Calculated properties

InGaZnO4 [P2/m], Hg on Ga's site, Ga and Zn ordered in rows, charge 0, spin 1/2, about Cs symmetry, nucleus: O with 1 Hg at 2.09 Å and 3 In at 2.19 to 2.22 Å, 4.27 Å from the atom with the most spin by HSE06 -> ¹⁷O A-tensor eigenvalue of smallest magnitude -6.37 MHz, ¹⁷O A-tensor eigenvalue of intermediate magnitude -6.41 MHz, ¹⁷O principal hyperfine coupling constant (largest in magnitude) -83.5 MHz, core contribution to the ¹⁷O Fermi contact term 22.1 MHz
OH-terminated amorphous SiO$_2$ (4.1 OH nm⁻²), reaction O-H* + SiH(NMe2)3 → O-SiH(NMe2)2* + HNMe2 (SiH(NMe2)3 = tris(dimethylamino)silane) at a full inhibitor layer of (dimethylamino)trimethylsilane (bound by SiMe3(NMe2) + H* → SiC3H9* + C2H7N; 2.8 per nm²), less one molecule per cell,, 1.45 nm² surface unit cell by optB88-vdW//r2SCAN+rVV10 (remark: not checked against measurements; one patch of a glass that a learned potential made; the by-product is still bonded; the slab has a lower form) -> E$_{rxn}$ (isolated reactants to intermediate, byproduct retained) -0.24 eV
gas-phase reaction CoCl(CO)4 → Co(CO)4 + Cl by a collision-limit estimate on PBE0-D3(BJ) (remark: not checked against measurements; a ground state's spin is unsure) -> upper bound on log10(k∞/s⁻¹) at 200 °C -8.9, upper bound on log10(k∞/s⁻¹) at 300 °C -4.3, upper bound on log10(k∞/s⁻¹) at 400 °C -1.1
c-C5H5(a) + O(a) → c-[CCHCHCHCH](a) + OH(a) on Ni(111) by harmonic transition-state theory on rev-vdW-DF2 (remark: this method missed its lab check on barriers) -> 200 °C forward rate constant per site at unit coverages, log10(k/s⁻¹) -1.9, 300 °C forward rate constant per site at unit coverages, log10(k/s⁻¹) 0.7, 400 °C forward rate constant per site at unit coverages, log10(k/s⁻¹) 2.5, log10 of the backward rate constant in site⁻¹ s⁻¹ at 300 °C and unit coverages 8.1